[DFT-r2SCAN] Ag4GaZn2 (Cmmm): electronic density of states near the Fermi level (within about 0.2 eV) = 0.305 states/eV per atom
[AM05] Al2Co3Mg (P4/mmm): electronic density of states near the Fermi level (within about 0.2 eV) = 0.489 states/eV per atom
[HISS+SOC] ordered BaHf0.5Ti0.5RhSb2 (C222): electronic density of states near the Fermi level (within about 0.2 eV) = 0.342 states/eV per atom
[DFT-r2SCAN] LaY3O4F4 (I4mm): total (electronic + ionic) dielectric constant = 14.2
[DFT-PBEsol] cubic perovskite Cl3CsYb (Pm-3m), [110] axis strained uniaxially by +2.4% (remark: without LO-TO splitting): maximum zone-center phonon frequency (no LO-TO splitting) = 244 cm^-1
[DFT-PBEsol] ordered RuNiGe0.5Si0.5 (P4mm): product of resistivity and electron mean free path in the ab plane = 9.383 10⁻¹⁶ Ω m², out-of-plane (c-axis) ρλ product = 14.44 10⁻¹⁶ Ω m²
[GAM] Ag2Ga2S3Se (C2): frequency of the lowest Γ-point optical mode (negative values denote imaginary frequencies) = 39.81 cm^-1
[PET-OMat-S (machine-learned potential)] BaCa2LaPt (P4/mmm): single-crystal elastic constant C44 = 11.24 GPa, Voigt-Reuss-Hill Poisson ratio ν_VRH = 0.303, polycrystalline longitudinal elastic wave velocity vl = 3.113 km/s, isotropic aggregate VS = 1.656 km/s, Debye temperature (elastic) = 162.2 K
[DFT-HSE06] CuNiRhZr (Pmmm), uniaxially strained by +4.5% along [001], zero transverse strain: frequency of the lowest Γ-point optical mode (negative values denote imaginary frequencies) = 128.2 cm^-1
[DFT-r2SCAN] Ag2Cu4La (I4/mmm): ρph(300 K) in the ab plane = 50.96 uOhm cm, phonon-limited resistivity along the c axis at 300 K = 59.54 uOhm cm, electron-phonon mass enhancement parameter λ = 1.061, electron mean free path at 300 K = 2.381 nm
[r2SCAN+SOC] F6K2LuNa (I4/m): computed band gap Eg = 5.73 eV
[PET-MAD-S 1.6+D3(BJ) (machine-learned potential)] GaAl2P3 (P3m1): isotropic average of the lattice thermal conductivity tensor at 300 K = 53.75 W/(m K), κ_lat ⊥ c at 300 K = 60.93 W/(m K), c-axis phonon thermal conductivity κph at T = 300 K = 39.40 W/(m K), orientation-averaged phonon thermal conductivity at 300 K for isotopically pure material = 55.08 W/(m K)
[DFT-PBEsol] TaRe (Pm-3m): mean atomic volume = 15.9 A^3/atom
[DFT-r2SCAN] Ga2Se4Zn (P-42m): ΔHf = -0.76 eV/atom
[vdW-DF3-opt2] ordered Zn0.25Cd0.25Hg0.5Te (P-42m): incompressibility = 40 GPa
[vdW-DF2] Mg3Hg2ZnTe6 (P3m1): ΔHf = -0.57 eV/atom